Within HSE, CaAg2SnS4 (P-42m) is found to have a theoretical band-gap energy of 1.80 eV.

Within r²SCANh, LiCaGaN₂ (No. 14) is found to have a theoretical band-gap energy of 3.52 eV.

Within HSE, NbOF3 (P212121) is found to have a theoretical band-gap energy of 5.40 eV.

AlNbO₄ (aluminum niobate) (No. 65) was studied in HSE, where its theoretical band-gap energy equals 3.05 eV.